Computed values

Compound  Symmetry  Case  Functional  Largest atomic shift in the host crystal [Å]
NaSrLaBr6  P3  neutral Sr self-interstitial, 27-atom cell  r2SCAN meta-GGA  2.279
Fr2MgS2  Ibam  neutral Mg self-interstitial, 30-atom cell  r2SCAN meta-GGA  0.649
K2YBiS4  P2/m  neutral Y self-interstitial, 32-atom cell  r2SCAN meta-GGA  3.473
ordered Ta7W0.5Mo0.5  P4/mmm  neutral H interstitial, 32-atom cell  r2SCAN meta-GGA  0.065
La3Zn2Sn2  Immm  neutral Sn self-interstitial, 35-atom cell  r2SCAN meta-GGA  3.857
CaLaGaSi  Amm2  neutral He interstitial, 28-atom cell  r2SCAN meta-GGA  0.051
ScZr4In5  P4/mmm  neutral C interstitial, 40-atom cell  r2SCAN meta-GGA  0.158
Ba4SrSn3O12  Im-3m  neutral Ba interstitial, 40-atom cell  r2SCAN meta-GGA  0.662
PdZn7  Fm-3m  neutral O interstitial, 32-atom cell  r2SCAN meta-GGA  0.190
Pd9CuBi2  P4/mmm  neutral He interstitial, 24-atom cell  r2SCAN meta-GGA  0.551
MgZr3N  Pmmm  neutral B interstitial, 30-atom cell  r2SCAN meta-GGA  0.090
Cs2PtI6  Fm-3m  neutral Cs self-interstitial, 36-atom cell  r2SCAN meta-GGA  1.609